Simulation summary

Al<sub>4</sub>AsSbBi<sub>2</sub> (P2/m), at 1.5 GPa
functional: r2SCAN
density of states within about 0.2 eV of the Fermi energy: 0.415 states/eV per atom

caesium hexafluorotitanate (Cs<sub>2</sub>TiF<sub>6</sub>) (Fm-3m)
functional: vdW-DF2
E<sub>form</sub>: -3.54 eV per atom

Ti<sub>2</sub>MoC<sub>2</sub>Si (P6<sub>3</sub>mc)
functional: rSCAN
volume: 11.8 Å3/atom

Mg<sub>2</sub>CdZnS<sub>4</sub> (R3m)
functional: PBEsol
remark: doubtful
ε<sub>∞</sub> (isotropic average): 7.399
long-wavelength refractive index n<sub>∞</sub> averaged over polarisation directions: 2.720